Q: What does r²SCAN give for a sheet of PtTe (R-3m) (2 layers)?
A: The work function Φ is 4.76 eV.

Task: estimate the r²SCAN result for lead at the antimony position (PbSb) (6-fold site) in a sheet of ordered BiSbS₁.₅Te₁.₅ (sublattice concentration 1/4) (remark: doubtful).
Answer: work function Φ 6.21 eV

Q: What does LDA give for an ordered Hf₀.₅Ti₀.₅N(110) slab (P4/mmm, no. 123) (8.8 Å slab)?
A: The work function Φ is 2.73 eV.

Task: estimate the BLYP result for an Al2 Cu1 Mg1(001) slab (Cmcm, no. 63) (10.6 Å slab).
Answer: work function Φ 3.63 eV

Q: What does GGA-PBE give for a D022 NbAl₃(100) slab (5.8 Å slab)?
A: The work function Φ is 4.62 eV.

Task: estimate the GGA-PBEsol result for an ordered W₀.₅Mo₀.₅Si₂(100) slab (C2/m, no. 12) (15.6 Å slab).
Answer: work function Φ 4.50 eV

Task: estimate the LDA result for neutral antisite sulfur on the niobium sublattice (SNb) in a sheet of Nb1 S2 (cell size N_atoms = 36).
Answer: work function Φ 6.24 eV

Task: estimate the PBE+D3 result for a (10-10) film of Li3LaBi2 (about 12 Å thick, with In for the outermost Li).
Answer: work function Φ 4.48 eV